Calculated properties

Task: estimate the DFT-HSE06 result for CdPbF<sub>6</sub> [#148] (remark: doubtful: it includes the strain energy of another functional's geometry).
Answer: heat of formation -1.9 eV per atom

Q: What does PET-OMAD-S+D3(BJ) (machine-learned potential) give for LuCuP<sub>2</sub>Se<sub>6</sub> [#163]?
A: The lowest zone-centre optic mode frequency (negative when imaginary) is -62.41 cm-1.